First-principles data

crystal  system  theory  remark  result
Cu2O(100) with 5.6 bridging OH per 100 Å² (model for the native oxide on copper)  reaction O-H* + SiMe2(NMe2)2 → O-SiMe2(NMe2)* + HNMe2 (SiMe2(NMe2)2 = bis(dimethylamino)dimethylsilane), cell footprint 1.43 nm²  optB88-vdW//r²SCAN+rVV10  r2SCAN+rVV10 missed its lab check on barriers  activation barrier (from the adsorbed state) 0.85 eV; transition-state energy (relative to the separated reactants) -0.26 eV
Si(111) surface with each topmost Si atom bonded to one H atom  etch step (*Si)Si(OH)3 + HF(g) → *SiH + SiF(OH)3(g) (HF breaking the last Si-Si back bond), computational cell spanning 1.15 nm² in the surface plane  HSE06-D3(BJ)//r²SCAN+rVV10 with a ωB97M-V cluster correction  r2SCAN+rVV10 missed its lab check on barriers  activation barrier (from the adsorbed state) 1.76 eV; transition-state energy (relative to the separated reactants) 1.25 eV; reverse barrier (from the adsorbed products) 2.81 eV
β-Si3N4(0001) slab capped with 6.0 NH2/nm² and 6.0 NH/nm²  etch step (*N)2HfF2 + H2O(g) → (*N)HfF2(OH) + *NH (H2O breaking the Hf-N back bond; once the site has reacted with 1 HF; Hf in place of the reacting Si atom; the site also has a dative bond to *NH; the site also has a dative bond to *NH2), computational cell spanning 1.50 nm² in the surface plane  rev-vdW-DF2//r²SCAN+rVV10  r2SCAN+rVV10 missed its lab check on barriers; a higher saddle may lie on the way  activation barrier (from the adsorbed state) 1.28 eV; transition-state energy (relative to the separated reactants) 0.71 eV; reverse barrier 1.63 eV
α-cristobalite SiO2(101) with 4.9 single silanols per nm²  reaction O-Sn(NMe2)3* + H2O + H2O → O-Sn(NMe2)2(OH)* + HNMe2 + H2O (co-reactant's ligand exchange; following O-H* + Sn(NMe2)4 → O-Sn(NMe2)3* + HNMe2; the grafted Sn is bonded to one O of the surface), 1.63 nm² cell  rev-vdW-DF2//r²SCAN+rVV10  r2SCAN+rVV10 missed its lab check on barriers  activation barrier (from the adsorbed state) 0.19 eV; transition-state energy (relative to the separated reactants) -0.99 eV; reverse barrier (from the adsorbed products) 0.50 eV; overall barrier (largest rise from any state to a later one, desorption included) 1.30 eV
hydroxylated monoclinic HfO2(-111), with 2.3 terminal OH and 2.3 bridging OH per nm²  reaction O-H* + SiH3(NSi2H6) → O-SiH3* + disilazane (first ligand exchange), 1.31 nm² cell  r²SCAN+rVV10  this method missed its lab check on barriers; a more strongly bound state lies off this path; other bonds change too  activation barrier (from the adsorbed state) 0.30 eV
hydrogenated amorphous silicon carbonitride (SiCN:H) with 39% H (modelled as Si36N22C28H54)  reaction Si-CH3 + NH3 → Si-NH2 + CH4 of one molecule with one Si-CH3 bond, mean over 3 typical bonds  r²SCAN+rVV10  barely checked against measurements; the glass is a bond-switching model; probably about 0.2 eV too low, to judge by coupled cluster on molecules; at some sites it includes the molecule's move from another atom, where it may react more easily  activation barrier (from the molecule's lowest state beside the bond) 1.34 eV
OH-terminated amorphous Al2O3 (7.2 OH nm⁻²)  reaction Hf(OtBu)4 → Hf(OtBu)3* + OtBu* (Hf(OtBu)4 = tetrakis(tert-butoxo)hafnium), cell footprint 2.22 nm²  HSE06-D3(BJ)//r²SCAN+rVV10  r2SCAN+rVV10 missed its lab check on barriers; includes a surface proton's move; one patch of a glass that a learned potential made; the saddle may be that of another motion; the slab has a lower form  activation barrier (from the adsorbed state) 0.86 eV
bare W(110)  reaction pyridine → C5H4N* + H* (by C-H scission), 1.13 nm² cell  RPBE//r²SCAN+rVV10  r2SCAN+rVV10 missed its lab check on barriers  activation barrier (from the adsorbed state) 0.76 eV; transition-state energy (relative to the separated reactants) -0.56 eV
otherwise H-covered 4H-SiC(000-1)  reaction C2H2(g) → C2H2* (addition to dangling bonds; one C atom bonds to the bare site) at a bare C atom, a neighbouring C bears H, 0.98 nm² cell  HSE06-D3(BJ)//r²SCAN+rVV10 with a CCSD(T) cluster correction  r2SCAN+rVV10 missed its lab check on barriers  activation barrier (from the adsorbed state) 0.28 eV; transition-state energy (relative to the separated reactants) 0.03 eV; reverse barrier 1.26 eV
Ge(001)-(2×1):Cl surface, apart from the reacting sites  reaction SiH2Cl2(g) → SiHCl2* + H* (dissociative adsorption) at the two atoms of one dimer (bare Ge and bare Ge), cell cross-section 2.56 nm² parallel to the surface  HSE06-D3(BJ)//r²SCAN+rVV10  r2SCAN+rVV10 missed its lab check on barriers  activation barrier (from the adsorbed state) 0.86 eV; transition-state energy (relative to the separated reactants) 0.01 eV; reverse barrier 1.79 eV; overall barrier (largest rise from any state to a later one) 0.86 eV
otherwise clean Si(001)-2×1 with one Ge atom at the nearest like top-layer site not bonded to the site  reaction SiH2* → SiH* + H* (decomposition of an adsorbed fragment; the group's H moves to a surface Si atom that is two bonds from its site) bridging the two atoms of one dimer (Si and Si), cell cross-section 2.36 nm² parallel to the surface  r²SCAN+rVV10  this method missed its lab check on barriers; the path was followed in a higher electronic state  activation barrier 1.09 eV; reverse barrier 1.02 eV
clean InP (110)  reaction Mg(C5H5)2(g) → MgC5H5* + C5H5* (dissociative adsorption; MgC5H5 goes to the In atom and C5H5 to the P atom) at two top atoms that surface each other across a trough (bare In and bare P), cell cross-section 1.47 nm² parallel to the surface  HSE06-D3(BJ)//r²SCAN+rVV10  r2SCAN+rVV10 missed its lab check on barriers; a lower path may exist  activation barrier (from an intermediate) 1.34 eV; transition-state energy (relative to the separated reactants) -0.12 eV; reverse barrier (from an intermediate) 0.44 eV; overall barrier (largest rise from any state to a later one) 1.34 eV
bare rutile TiO2(110)  etch step *OH + *OH → *O + H2O(g) (H2O forming from OH and a neighbouring OH; once the site has reacted with 2 HF), 1.15 nm² cell  r²SCAN+rVV10  not checked against measurements; sensitive to the slab's thickness; the initial surface may have a lower form  activation barrier 1.38 eV; reverse barrier (from the adsorbed products) 0.87 eV
clean Ru(0001)  reaction Mo(C6H6)2 → C12H11Mo* + H* (by C-H scission), cell footprint 1.01 nm²  rev-vdW-DF2//r²SCAN+rVV10  r2SCAN+rVV10 missed its lab check on barriers; crowded by its periodic images; the adsorbed molecule has a nearly broken bond  activation barrier (from the adsorbed state) 1.13 eV
amorphous WO3 with 4.1 OH/nm² (model of the native oxide on W)  reaction O-H* + Ru(C6H6)(chd) → O-Ru(chd)(C6H6·H)* (Ru(C6H6)(chd) = (benzene)(1,3-cyclohexadiene)ruthenium), cell footprint 1.46 nm²  r²SCAN+rVV10  this method missed its lab check on barriers; a lower path may exist; one patch of a glass that a learned potential made  activation barrier (from the adsorbed state) 1.09 eV; transition-state energy (relative to the separated reactants) 0.10 eV
bare TiO2-terminated tetragonal SrTiO3(001)  etch step *OH + *OH → *O + H2O(g) (H2O forming from OH and a neighbouring OH; once the site has reacted with 2 HF), simulation cell with a 1.21 nm² cross-section parallel to the surface  RPBE//r²SCAN+rVV10  not checked against measurements; the initial surface may have a lower form  activation barrier 0.76 eV; reverse barrier (from the adsorbed products) 0.14 eV; overall barrier (largest rise from any state to a later one, desorption included) 0.76 eV